First-principles data

r²SCAN gives Si_{Ti} in anatase TiO₂ (I4₁/amd) (remark: this charge state isn't settled) a local magnetic moment on the Si atom in charge state +3, within its PAW sphere of -0.01 μB.
r²SCAN predicts that Si_{O} in cubic Y₂O₃ (Ia3̄) (remark: this charge state isn't settled) has a local magnetic moment on the Si atom in charge state +5, within its PAW sphere of 0.00 μB and a local magnetic moment on the Si atom in charge state +3, within its PAW sphere of 0.02 μB.
r²SCAN predicts that Siᵢ in α-Al₂O₃ (R3̄c) (remark: the spin is unsure; a lower state may be missing) has a local magnetic moment on the Si atom in charge state +3, within its PAW sphere of 0.29 μB.
r²SCAN gives interstitial Si in ScAl7N8 (Cm) (an ordered alloy) (remark: the spin is unsure; a lower state may be missing; this charge state isn't settled) a local magnetic moment on the Si atom in charge state -1, within its PAW sphere of 0.17 μB.
r²SCAN gives Si on O's site in YAG (Y3Al5O12) (Ia-3d) a local magnetic moment on the Si atom in charge state -1, within its PAW sphere of 0.23 μB.